Calculated properties

compound; space group; system; functional; remark; result
Co; P63/mmc; free-standing 0.99 nm thick (0001) film, 5 atomic layers; r2SCAN on rescaled PBEsol geometries; not checked against measurements; "energy per atom relative to the bulk crystal at 0 K 0.297 eV atom⁻¹; excess energy normalized by the nominal surface area at 0 K 2.24 J/m2"
capture of a free electron by vapor-phase CuCl(NH3) with dissociation to CuCl⁻ + NH3; -; -; CCSD(T)//ωB97X-D3(BJ); not checked against measurements; 0 K thermochemical threshold energy 0.59 eV
the aqueous conversion of [Co(C2O4)2(H2O)2]²⁻ (octahedral, quartet, ligand bound by 4 carboxyl O) to [Co(C2O4)2(H2O)3]²⁻ (octahedral, quartet, ligand bound by 3 carboxyl O); -; "balanced by liquid water; ligand, in any protonation state: oxalate"; r2SCAN-D4/SMD//B3LYP-D4 with no outer waters; not checked against measurements; ΔG° at 25 °C 26.2 kJ/mol
a 3-atom Mg cluster on W(110); -; lowest form found, unreacted with the surface; RPBE; "the same calculation in r2SCAN+rVV10 missed its lab check; a much lower form may have been missed"; "cluster binding energy per atom vs. separated adatoms on the surface (positive = bound) 0.06 eV; energy required to detach a single atom from the cluster onto the bare surface as an isolated adatom 0.12 eV; energy per atom relative to the bulk metal -0.49 eV; per-atom atomisation energy of the adsorbed cluster into gas-phase atoms, leaving the clean slab 1.82 eV"
the gas-phase ion-pair formation e⁻ + ZnEt(CF3) → Zn(CF3)⁻ + C2H5⁺ + e⁻; -; -; PBE0-D3(BJ)//ωB97X-D3(BJ); not checked against measurements; 0 K thermochemical threshold energy 9.28 eV
sinoite (Si2ON2); -; magnesium in an interstitial position; r2SCAN with HSE06 band edges; "a lower state may be missing; the carriers may be the host's own; an unsure finite-size correction; the host's gap may be too narrow; the carriers probably lie mostly on the host's atoms"; "(+2/0) thermodynamic transition level above the valence band edge 4.32 eV; (+2/0) thermodynamic transition level below the conduction band edge 2.30 eV"
α-cristobalite SiO2(101) with 4.9 single silanols per nm²; -; "reaction O-H* + Ir(MeCp)(chd) → O-Ir(chd)* + MeCpH (first ligand exchange; chd = 1,3-cyclohexadiene), 1.63 nm² cell"; r2SCAN+rVV10; this method missed its lab check on barriers; "activation barrier relative to the adsorbed state 1.57 eV; relative energy of the transition state (zero = separated reactants) 0.65 eV; activation energy of the reverse reaction starting from the adsorbed products 0.66 eV; effective energy barrier including the desorption step (largest climb from any state to any later state) 2.41 eV"
cyclo[CH(SiCl3)CHCHCHCH] on Ru/Si-terminated RuSi(110) in the CsCl structure type; -; -; rev-vdW-DF2; this method missed its lab check; "ΔE_ads (negative for stable adsorption) -1.44 eV; formation energy (gas-phase reference states: HCl, SiH4, CH4, H2) 2.00 eV"
Ir; Fm-3m, No. 225; γ-line for a rigid shift of 1/2[1-10] on the (111) plane; RPBE on r2SCAN geometries; not checked against measurements; unstable stacking fault energy γ_usf with in-plane relaxation also allowed 634 mJ/m²
the aqueous conversion of [Ga(S2O3)(H2O)5]⁺ (octahedral, singlet, ligand bound by 1 S) to [Ga(S2O3)(H2O)4]⁺ (octahedral, singlet, ligand bound by 1 S and 1 sulfuryl O); -; "balanced by liquid water; ligand, in any protonation state: thiosulfate"; r2SCAN-D4/SMD//B3LYP-D4 with no outer waters; not checked against measurements; ΔG° at 25 °C 12.0 kJ/mol
two-atom system of uncharged H and Zn in free space; -; lowest-energy state found, with respect to the isolated atoms; scalar-relativistic r2SCAN; not checked against measurements; "interatomic potential at 1.2 Å 0.192 eV; interatomic potential at 1.3 Å -0.566 eV; interatomic potential at 1.4 Å -0.974 eV"
H atom loss from gaseous SiH2(AsH3) to form SiH(AsH3); -; -; r2SCAN-D4//ωB97X-D3(BJ); not checked against measurements; dissociation energy at 0 K 3.06 eV
aqueous-phase reaction [Cu(H2O)6]²⁺ + C5H5N → [Cu(C5H5N)(H2O)4]²⁺ + 2 H2O; -; ligand, in any protonation state: pyridine; LC-ωPBE-D3(BJ)/SMD//B3LYP-D4 with no outer waters; "the same calculation in ωB97M-V/SMD missed its lab check; the method's mean absolute error on like measurements is 8.8 log units"; log10 of the association constant at 25 °C 7.2
a free-standing (001) film of 3 cation layers cut from polar orthorhombic (Pca21) Hf0.5Zr0.5O2; -; polar axis c, Hf and Zr in alternate planes, bare; PBEsol on r2SCAN+rVV10 geometries; not checked against measurements; bulk energy difference ΔE, parent phase minus monoclinic (P21/c) phase 55.8 meV per cation
clean Cu2O(111) surface; -; ordered monolayer of the phosphonic acid C2H7O3P (R-PO(OH)2 → RPO3H* + H*, R = ethyl, H* on a surface anion), packing density 4.84 molecules/nm², 3 per supercell; r2SCAN+rVV10 on rev-vdW-DF2 geometries; "not checked against measurements; a non-stoichiometric surface may be more stable; not every molecule is bonded to the surface; protons moved, so the layer isn't quite the equation's product; includes a rearrangement of the surface"; SAM formation energy per molecule vs the unfunctionalized surface and gas-phase precursor (negative if exothermic) -2.27 eV
LaNi4Si; Cmmm, No. 65; at the r2SCAN equilibrium geometry, lattice constants ordered c < a < b; r2SCAN + SOC; -; "resistivity–mean free path product for transport along a, constant-λ approximation 17.5 ×10⁻¹⁶ Ω m²; ρ₀λ product along b (constant mean free path approximation) 10.1 ×10⁻¹⁶ Ω m²; ρ₀λ product along c (constant mean free path approximation) 12.1 ×10⁻¹⁶ Ω m²; resistivity scaling figure of merit ρλ (constant-λ approximation, from orientation-averaged σ) 12.6 ×10⁻¹⁶ Ω m²"
amorphous In-Ga-Zn-O (In:Ga:Zn = 1:3:6); -; O atom (bonded to 2 Ga and 1 Zn at 1.85 to 1.90 Å), quenched structure 4, no defects; LAK on r2SCAN geometries; "such values missed their lab check; a learned potential made the glass"; ¹⁷O quadrupolar coupling constant C_Q 4.45 MHz
amorphous InGaZnO4 of low density (5.24 g/cm³); -; O atom (bonded to 3 Ga at 1.85 to 1.91 Å), defect-free, quenched sample 1; r2SCAN with semicore states; "such values missed their lab check; a learned potential made the glass"; ¹⁷O quadrupolar coupling constant C_Q 5.00 MHz
reaction Mo(N(CH3)2)4* → Mo(N(CH3)2)3* + N(CH3)2* on Si-terminated tetragonal MoSi2(112) precovered with 15.7 Si per nm²; -; A = 1.65 nm²; rev-vdW-DF2; "this method missed its lab check on clean surfaces' barriers; the surface itself rearranges; an adsorbed state may be short-lived; the layer rearranges into a lower form than its reference; the barrier may be too high, as the path starts above the reactants' lowest state; the search may have missed a lower arrangement of the layer; the layer is metastable"; E_a,rev (from separately adsorbed products) 2.15 eV
association equilibrium [WO4]²⁻ + C2H5NO2 ⇄ [WO3(C2H4NO2)(OH)]²⁻ in aqueous medium; -; ligand, in any protonation state: glycinate; r2SCAN-D4/SMD//B3LYP-D4 with 12 explicit outer waters; not checked against measurements, and ωB97M-V/SMD's mean absolute error on binding constants is 1.8 log units; logarithmic equilibrium constant log K at 25 °C -1.4
amorphous In-Ga-Zn-O (In:Ga:Zn = 5:1:6); -; "Zn atom (bonded to 5 O; 3.81 Å from the defect) at an O vacancy (charge +2; the missing O was bonded to 4 In; nearest metals In at 1.7 Å, In at 2.1 Å, In at 2.3 Å, In at 2.5 Å and Zn at 3.2 Å)"; LAK on r2SCAN geometries; "such values missed their lab check; a learned potential made the glass; includes a lasting rearrangement of the glass"; ⁶⁷Zn NQCC (C_Q) -11.8 MHz
phosphosilicate glass with one P to eight Si (modelled as Si32P4O74); -; reaction Si-O + H2 → Si-H + H-O of one molecule with one Si-O bond, at one 1.62 Å bond picked as typical, with the attacked Si bonded to 4 O, and the leaving O to 2 Si at an angle of 137° to the bond; PBE0-D3(BJ) on r2SCAN+rVV10 geometries; "barely checked against measurements; the glass is a bond-switching model; probably about 0.2 eV too low, to judge by coupled cluster on molecules"; "ΔE‡ (relative to the separated gas molecule and glass) 2.65 eV; energy barrier relative to the most stable pre-reaction complex at the bond 2.62 eV"
a-C:H (36 at.% H, C96H54); -; reaction C=C + H2O → C(OH)-CH of one molecule with one C=C bond, at one 1.37 Å bond picked for a low product, with the attacked C bonded to 1 H and 2 C, and the double bond's other C to 3 C at angles of 108° and 127° to the bond; r2SCAN+rVV10; "this method missed its lab check on reaction energies; the glass is a bond-switching model"; product-state energy with the free molecule plus empty glass as the zero of energy (negative = more stable) -0.93 eV
LaPt; Cmcm, No. 63; -; TASK; not checked against measurements; "resistivity–mean free path product for transport along a, constant-λ approximation 11.2 ×10⁻¹⁶ Ω m²; ρ₀λ product along b (constant mean free path approximation) 15.0 ×10⁻¹⁶ Ω m²; ρ₀λ product along c (constant mean free path approximation) 8.46 ×10⁻¹⁶ Ω m²; (ρ₀λ)_avg, average over transport directions, constant mean free path 11.0 ×10⁻¹⁶ Ω m²"